crystal & space group & system & theory & remark & E$_{form}$ [eV per atom] \\
\hline
Mg$_{2}$ZrRu$_{4}$Ge (magnesium zirconium ruthenium germanide) & P4/mmm & - & DFT (r2SCAN) & - & -0.26 \\
HfTi5Ga4 & P4/m & - & mBEEF & - & -0.46 \\
Au$_{6}$Pd$_{2}$Sn$_{3}$Sb (gold palladium tin antimonide) & Pmm2 & - & MACE-MPA-0 (machine-learned potential) & - & 0.02 \\
TiSn$_{2}$Te$_{6}$ (titanium tin telluride) & R$\bar{3}$ & R3 order with 33% unlike pairs & r²SCAN+D3(BJ) & - & -0.34 \\
TaMn$_{2}$B$_{4}$ (tantalum manganese boride) & Immm & - & DFT (PBEsol) & - & -0.64 \\
AlCdSbTe & R3m & - & RPA@r²SCAN & - & -0.41 \\
intermetallic PdCu$_{2}$Sn$_{4}$ & R$\bar{3}$m & - & r²SCAN-L & doubtful: it includes the strain energy of another functional's geometry & -0.08 \\
intermetallic Pt$_{3}$Co$_{2}$ & Cmmm & - & hybrid DFT (HSE06) & - & -0.30 \\
V$_{2}$MoTe$_{6}$ (vanadium molybdenum telluride) & P$\bar{1}$ & - & BEEF-vdW & doubtful: it includes the strain energy of another functional's geometry & -0.22 \\
Cr8Co & I4/mmm & - & MACE-MPA-0 (machine-learned potential) & - & 0.07 \\
NSiZr$_{3}$ & Cmcm & - & hybrid DFT (HSE06) & - & -1.30 \\
Au$_{2}$O$_{3}$S & P2$_{1}$/c & - & DFT (PBEsol) & - & -0.59 \\
SrMoS3 & Pm-3m & - & rMS-RPBEl & - & -0.85 \\
Zr4N2SbS & P-6m2 & - & SevenNet-l3i5 (machine-learned potential) & doubtful: it relaxed to a cell whose proportions differ from the given one's by over 8% & -1.42 \\
Cd$_{2}$HgS$_{2}$Te & I$\bar{4}$m2 & - & DFT (LDA) & doubtful: it includes the strain energy of another functional's geometry & -0.41 \\
CBr2Se4 & Pna21 & - & r²SCAN+rVV10 & doubtful: it includes the strain energy of another functional's geometry & 0.06 \\